Calculated properties

At the HSE06+D3(BJ) level, Ag2TeCl6 (space group R-3) (remark: doubtful) shows a hole effective mass (harmonic mean over directions) of 1.635 m_0.
At the r2SCAN level, TiIrCoSi (space group F-43m) (remark: not the ground state) shows a ΔH_f of -0.80 eV/atom.